Simulation summary

formula, symmetry, system, functional, remark, shortest Si–B interatomic distance [Å], Si–B stretching force constant for the nearest B atom [eV/Å²], shortest Si–P interatomic distance [Å], Si–P stretching force constant for the nearest P atom [eV/Å²], Si–B distance (2nd to 3rd nearest B atoms) [Å], bond-stretching force constant between silicon and each of its 2nd to 3rd closest boron atoms [eV/Å²]
zinc-blende BP, F-43m, "interstitial Si, neutral", PBEsol, "from a small supercell, whose images affect the defect strongly", 1.90, 15.4, 2.09, 16.4, 2.19, 4.0